Computed values

Calculations on Bi4Fe2O9 in P-421c with r²SCAN+U yield a density of 8.32 g/cm^3 and an energy relative to competing phases of 124 meV/atom.

With DFT-r2SCAN, we obtain for orthorhombic Fe3Co2Rh3 in Cmmm a density of 9.61 g/cm^3, an energy relative to competing phases of 77 meV/atom, a cohesive energy of the solid of 5.07 eV per atom and a total density of states (TDOS) at EF of 0.57 per eV per atom.

Calculations on orthorhombic W2RhZn in Pmmn with DFT-r2SCAN yield a density of 15.18 g/cm^3, an energy relative to competing phases of 342 meV/atom, a cohesive energy of the solid of 5.61 eV per atom and a total density of states (TDOS) at EF of 0.79 per eV per atom.

With DFT-r2SCAN, we obtain for orthorhombic TlPd2TiO5 in Pmma a density of 7.90 g/cm^3, an energy relative to competing phases of 115 meV/atom, a cohesive energy of the solid of 4.73 eV per atom and a total density of states (TDOS) at EF of 0.24 per eV per atom.

Calculations on orthorhombic Cs4SrCdTe4 in I222 with r²SCAN+rVV10 yield a density of 4.31 g/cm^3, an energy relative to competing phases of 57 meV/atom and a cohesive energy of the solid of 2.92 eV per atom.

With DFT-r2SCAN, we obtain for orthorhombic Ga2NbO5 in Pca2_1 a density of 5.56 g/cm^3, an energy relative to competing phases of 32 meV/atom and a cohesive energy of the solid of 5.62 eV per atom.

Calculations on monoclinic Li8Mn3Sn4O15 in C2/m with r²SCAN+U yield a density of 5.06 g/cm^3 and an energy relative to competing phases of 14 meV/atom.

Calculations on AlGeBi in Pm with r²SCAN+rVV10 yield a density of 6.78 g/cm^3, an energy relative to competing phases of 64 meV/atom, a cohesive energy of the solid of 3.39 eV per atom and a total density of states (TDOS) at EF of 0.21 per eV per atom.

With r²SCAN+U, we obtain for orthorhombic CeTm2O4 in Pnma a density of 9.44 g/cm^3 and an energy relative to competing phases of 100 meV/atom.

With r²SCAN+rVV10, we obtain for monoclinic ScWAs3 in Cm a density of 8.20 g/cm^3, an energy relative to competing phases of 83 meV/atom, a cohesive energy of the solid of 4.98 eV per atom and a total density of states (TDOS) at EF of 0.34 per eV per atom.

With DFT-r2SCAN, we obtain for monoclinic Pt2MoO7 in C2 a density of 9.04 g/cm^3, an energy relative to competing phases of 80 meV/atom and a cohesive energy of the solid of 4.78 eV per atom.

With r²SCAN+rVV10, we obtain for monoclinic Bi3SbTe6 in C2/m a density of 7.15 g/cm^3, an energy relative to competing phases of 2 meV/atom and a cohesive energy of the solid of 2.78 eV per atom.

Calculations on orthorhombic BeB2O4 in Pna2_1 with DFT-r2SCAN yield a density of 3.18 g/cm^3.

Calculations on monoclinic FePdSbO5 in P2/m with r²SCAN+U+rVV10 yield a density of 6.65 g/cm^3 and an energy relative to competing phases of 40 meV/atom.

Calculations on rhombohedral Ni2MnGeO6 in R-3 with r²SCAN+U yield a density of 5.93 g/cm^3 and an energy relative to competing phases of 12 meV/atom.

With DFT-r2SCAN, we obtain for monoclinic TlBiO4 in P2_1/c a density of 9.57 g/cm^3, an energy relative to competing phases of 46 meV/atom, a cohesive energy of the solid of 3.45 eV per atom and a total density of states (TDOS) at EF of 0.03 per eV per atom.

With DFT-r2SCAN, we obtain for monoclinic TiTa2AgZnSn2Ge in Pm a density of 9.64 g/cm^3, an energy relative to competing phases of 115 meV/atom, a cohesive energy of the solid of 4.57 eV per atom and a total density of states (TDOS) at EF of 0.39 per eV per atom.

With r²SCAN+U, we obtain for monoclinic Cs2NiMnO4 in P2 a density of 5.06 g/cm^3 and an energy relative to competing phases of 195 meV/atom.

With DFT-r2SCAN, we obtain for orthorhombic calcium scandium oxide in Cmcm a density of 3.89 g/cm^3, an energy relative to competing phases of 16 meV/atom and a cohesive energy of the solid of 6.75 eV per atom. In experiments on CaSc2O4 (Pnma), the density is 3.89 g/cm³.

Calculations on rhombohedral Fe3Co in R-3m with DFT-r2SCAN yield a density of 8.19 g/cm^3, an energy relative to competing phases of 29 meV/atom, a cohesive energy of the solid of 4.78 eV per atom and a total density of states (TDOS) at EF of 0.32 per eV per atom.

With r²SCAN+U, we obtain for orthorhombic NaFe2CrOF8 in Pnma a density of 3.67 g/cm^3 and an energy relative to competing phases of 50 meV/atom.

Calculations on monoclinic KBa5Hf4RuTcO18 in P2/m with DFT-r2SCAN yield a density of 7.68 g/cm^3, an energy relative to competing phases of 5 meV/atom and a cohesive energy of the solid of 6.42 eV per atom.

Calculations on monoclinic Sb2B4O8(C2O4) in P2_1/c with r²SCAN+rVV10 yield a density of 3.58 g/cm^3, an energy relative to competing phases of 121 meV/atom and a cohesive energy of the solid of 5.88 eV per atom.

With r²SCAN+U, we obtain for monoclinic SrFe2O5 in C2/c a density of 4.66 g/cm^3 and an energy relative to competing phases of 139 meV/atom.

With DFT-r2SCAN, we obtain for monoclinic TiPtCu2 in P2_1/m a density of 11.30 g/cm^3, a cohesive energy of the solid of 5.01 eV per atom and a total density of states (TDOS) at EF of 0.661 per eV per atom.

Calculations on tetragonal CoAl2S4 in I-4 with r²SCAN+rVV10 yield a density of 2.82 g/cm^3 and a cohesive energy of the solid of 4.57 eV per atom.

With r²SCAN+rVV10, we obtain for monoclinic nickel monoselenide in C2/m a density of 6.42 g/cm^3, a cohesive energy of the solid of 3.98 eV per atom and a total density of states (TDOS) at EF of 0.69 per eV per atom. In experiments on NiSe (phase not stated), the density is 7.2 g/cm³ (300 K) and the cohesive energy is 728 kJ/mol (heats of formation).

With DFT-r2SCAN, we obtain for Sr4CuO5 in Pmmn a density of 5.26 g/cm^3, an energy relative to competing phases of 10 meV/atom and a cohesive energy of the solid of 5.10 eV per atom.

With DFT-r2SCAN, we obtain for Ge3MoN4 in P-6m2 a density of 5.37 g/cm^3, an energy relative to competing phases of 118 meV/atom, a cohesive energy of the solid of 4.70 eV per atom and a total density of states (TDOS) at EF of 0.08 per eV per atom.

With r²SCAN+rVV10, we obtain for trigonal Ga2V3S6 in P-3 a density of 4.30 g/cm^3, an energy relative to competing phases of 174 meV/atom and a cohesive energy of the solid of 4.52 eV per atom.

Calculations on orthorhombic scandium sesquitelluride in Immm (nonmagnetic calculation) with r²SCAN+rVV10 yield a density of 5.24 g/cm^3 and a cohesive energy of the solid of 4.59 eV per atom. When Sc2Te3 (hexagonal) is measured, the density is 5.29 g/cm³ (298 K). When Sc2Te3 (phase not stated) is measured, the cohesive energy is 4.38 eV per atom (heats of formation).

Calculations on tetragonal strontium thioaluminate in I-4 with DFT-r2SCAN yield a density of 2.63 g/cm^3 and a cohesive energy of the solid of 4.61 eV per atom.